Simulation summary

r²SCAN+rVV10 gives a rearranged form of bare monoclinic ZrO2(001), after adsorbing 11.2 HF per nm² (1.07 nm² cell) (remark: a rebuilt layer, which a real surface needn't reach) a mean net atomic charge (Bader) before modification, surface O that gains 1 added H neighbours of -1.23 e, a mean net atomic charge (Bader) after modification, surface O with 1 added H neighbours of -1.24 e, a mean O–Zr back-bond length before modification, for back bonds that stay intact, surface O bonded to 1 of the added H of 1.967 Å and a mean O–Zr back-bond length after modification, intact back bonds of surface O bonded to 1 added H of 2.089 Å. r²SCAN+rVV10 gives a rearranged surface-fluorinated m-HfO2(-111) slab bearing F, with HF adsorbed at an areal density of 4.6 nm⁻² (periodic surface cell, 1.31 nm² in area) (remark: a rebuilt layer, which a real surface needn't reach) a mean net atomic charge (Bader) before modification, surface O that gains 1 added H neighbours of -1.31 e, a mean net atomic charge (Bader) after modification, surface O with 1 added H neighbours of -1.26 e, a mean O–Hf back-bond length before modification, for back bonds that stay intact, surface O bonded to 1 of the added H of 2.080 Å and a mean O–Hf back-bond length after modification, intact back bonds of surface O bonded to 1 added H of 2.123 Å. r²SCAN+rVV10 gives the previously adsorbate-free (110) face of rutile-structure GeO2 in which 2 chlorine atoms take the place of each of 5.6 oxygen atoms per nm² (periodic surface cell, 1.07 nm² in area) (remark: a rebuilt layer, which a real surface needn't reach; sensitive to the slab's thickness) a mean net atomic charge (Bader) before modification, surface Ge that gains 1 added Cl neighbours of 2.56 e, a mean net atomic charge (Bader) after modification, surface Ge with 1 added Cl neighbours of 2.37 e, a mean Ge–O back-bond length before modification, for back bonds that stay intact, surface Ge bonded to 1 of the added Cl of 1.977 Å and a mean Ge–O back-bond length after modification, intact back bonds of surface Ge bonded to 1 added Cl of 1.757 Å. r²SCAN+rVV10 gives initially bare tetragonal SrTiO3(001), TiO2-ended, after replacing 14.9 O per nm² by S (periodic surface cell, 1.21 nm² in area) (remark: a rebuilt layer, which a real surface needn't reach) a mean Bader charge before the modification, lifted surface Sr bonded to 4 S of the added atoms of 1.62 e and a mean Bader charge after the modification, lifted surface Sr bonded to 4 S of the added atoms of 1.58 e.